First-principles data

formula, theory, remark, energy of the substitutional Cu above the most stable state of Cu there [eV], energy of the pair of substitutional Cu and a vacancy on Rh sites above the most stable state of Cu there [eV]
Cu diffusion in bulk fcc Rh, DFT-PBEsol, the same calculation in r2SCAN missed its lab check, 0.00, 2.02